Simulation summary

## Cl-covered Si(111), reaction H2(g) + Cl* → H* + HCl(g) (exchange with a surface group; the two bonds swap partners) at a surface Si atom, 1.15 nm² cell
r2SCAN+rVV10 results
ΔE_ZPE of the intrinsic activation barrier (adsorbed state → TS): 0.04 eV
ZPE(TS) − ZPE(separated reactants): 0.07 eV
zero-point energy correction to the adsorption energy before reaction: 0.03 eV
ZPE correction to the reaction energy, separated reactants → separated products: 0.08 eV

## gaseous ScCp2(NHMe)
PBE0-D3(BJ) results
shortest Sc-C bond in the coordination sphere of the central atom: 2.463 Å
longest Sc–C coordination distance at the Sc center: 2.495 Å
r(Sc-N) between the central atom and the ligand: 2.005 Å
IAO atomic charge at the Sc centre: 1.28 e
Bader partial charge on the Sc centre: 1.85 e